First-principles data

Q: What does r²SCAN give for Ca7Sc2O10 in Cmcm, orthorhombic?
A: The shear modulus G is 70 GPa and the E is 177 GPa.

Task: estimate the r²SCAN result for CoGa3(BO3)4 in R32, rhombohedral.
Answer: bulk elastic modulus 221 GPa

Q: What does r²SCAN give for Ca2GeO4 in Pnma, orthorhombic?
A: The ΔEf is -2.80 eV per atom.

Q: What does r2SCAN, against HSE06's band edges give for an interstitial hydrogen atom in ordered In0.25Al0.75Sb in Pmn2_1, orthorhombic?
A: The depth of the donor charge transition level from the CBM is 0.92 eV, the depth ΔE of the deepest defect level from the closer of Ec and Ev is 0.46 eV, the acceptor charge transition level referenced to the VBM is 0.46 eV and the formation energy of H_i⁺ at the VBM is 1.46 eV.

Q: What does PBE0 give for Na8GdGa5Ge6O24(BH4)2 in P-4?
A: The volume per atom is 14.5 A^3/atom.

Q: What does r2SCAN+rVV10 give for SnCN2 in R-3m, rhombohedral?
A: The magnetization M is 0.00 μB per atom.

Q: What does r2SCAN+rVV10 give for the (331) surface of LiRhAl2 in Fm-3m?
A: The WF is 3.99 eV.

Q: What does LDA against the same mixture give for ScMg2 in P-3m1, trigonal (compare: mixture)?
A: The LDA decomposition energy (compound minus competing-phase mixture) is 33 meV per atom.

Q: What does r²SCAN give for an interstitial hydrogen atom in Sm6Ni16Si7 in Fm-3m, cubic (remark: 4f moments left out)?
A: The binding energy of a single interstitial H atom is 1.36 eV, the lattice volume expansion due to a single hydrogen interstitial is 0.3 Å3 and the change in total cell magnetisation on addition of one hydrogen atom is -6.87 μ_B.

Task: estimate the r²SCAN result for Zr3Ni2Si3 in Pnma.
Answer: average formation energy E_f for a vacancy set 2.00 eV

Q: What does r²SCAN give for an interstitial helium atom in ordered TiGe0.5Si0.5 in P2_1/m, monoclinic?
A: The binding energy of a single interstitial He atom is -3.62 eV, the lattice volume expansion due to a single helium interstitial is 7.7 Å3 and the change in total cell magnetisation on addition of one helium atom is 0.00 μ_B.

Task: estimate the r²SCAN result for YHfAg6 in P4mm, tetragonal.
Answer: ρ_calc 9.86 g/cm3, E_hull (compound itself excluded from the hull) 93 meV per atom, cohesive energy 3.54 eV per atom and electronic DOS g(EF) 0.40 per eV per atom

Task: estimate the r²SCAN result for IrPt2 in P-3m1.
Answer: magnetization M 0.00 μB per atom

Q: What does r2SCAN+rVV10 give for ThPa3C4 in P4/mmm, tetragonal?
A: The magnetization M is 0.00 μB per atom.

Task: estimate the r2SCAN+rVV10 result for Y2CTe in R-3m.
Answer: volume per atom 22.2 A^3/atom

Q: What does r2SCAN+rVV10 give for tetragonal TlInSe2?
A: The bulk elastic modulus is 32 GPa.

Q: What does HSE give for PbAs2O6 in P-31m, trigonal?
A: The volume per atom is 12.7 A^3/atom.

Task: estimate the r²SCAN result for CaSiAs2 in I-42d, tetragonal.
Answer: hydrogenic donor binding energy 16.4 meV, donor Bohr radius 20.2 Å and static dielectric constant for point-charge screening 22.0

Q: What does r2SCAN, against HSE06's band edges give for an interstitial hydrogen atom in Ga3AsP2 in Cmc2_1, orthorhombic?
A: The depth of the donor charge transition level from the CBM is 1.00 eV, the acceptor charge transition level referenced to the VBM is 0.91 eV, the depth ΔE of the deepest defect level from the closer of Ec and Ev is 0.91 eV and the formation energy of H_i⁺ at the VBM is 1.37 eV.

Q: What does r²SCAN give for TaW4Pb in P4/nmm, tetragonal?
A: The magnetization M is 0.00 μB per atom.

Task: estimate the r2SCAN+rVV10 result for NaF in Pm-3m, cubic.
Answer: ρ_calc 3.25 g/cm3 and cohesive energy 3.86 eV per atom
Experiment gives NaF (Fm-3m) a cohesive energy of 3.94 eV per atom (heats of formation). Experiment gives NaF (cubic, Fm-3m) a density of 2.79 g/cm³ (single crystal, 298 K).

Q: What does r2SCAN+rVV10 give for the (011) surface of Ba2SnSe3F2 in Pnma, orthorhombic?
A: The surface energy is 0.45 J/m^2.

Q: What does band alignment (HSE06, as a correction to r2SCAN+rVV10) give for the (101) surface of Na3NbSe4 in P-421c (against: InP) (remark: about 0.8 eV more on a face of like energy)?
A: The HSE06 limiting barrier height for carriers from InP is -0.76 eV.

Task: estimate the r²SCAN result for Sc6Ta2C7 in C2/m, monoclinic.
Answer: bulk elastic modulus 176 GPa

Q: What does r²SCAN give for Sm4Ru7Ge6 in Im-3m, cubic (remark: 4f moments left out)?
A: The magnetization M is 0.00 μB per atom.

Task: estimate the r²SCAN result for the (11-20) surface of PtW2N3 in P-6m2.
Answer: WF 4.59 eV

Q: What does r2SCAN+rVV10 give for Hf2PS2 in P63/mmc?
A: The theoretical bandgap energy is 0.00 eV.

Task: estimate the GW (G₀W₀@r2SCAN) result for ordered Ru2Ge0.5Si2.5 in Pca2_1, orthorhombic (start: r²SCAN).
Answer: theoretical bandgap energy 1.03 eV

Task: estimate the r²SCAN result for TaNi4PtTe2 in I4/mmm.
Answer: volume per atom 17.8 A^3/atom

Q: What does GGA-PBEsol give for the (100) surface of La2Tm3Ru2 in P-1?
A: The surface energy is 1.00 J/m^2.

Task: estimate the r²SCAN result for the (10-14) surface of Sc2CuAl3 in R-3m, rhombohedral.
Answer: surface energy 1.65 J/m^2

Q: What does r²SCAN give for Be3BN3 in P6_3/mmc, hexagonal?
A: The r2SCAN-calculated ε_inf is 4.21.